Calculated properties

Task: estimate the MACE-MPA-0 (machine-learned potential) result for tetragonal V4FeGe3 [#140].
Answer: formation enthalpy -0.31 eV/atom

Task: estimate the HSE06 result for Ir6Zn5Ge [Cmmm].
Answer: theoretical band gap 0.00 eV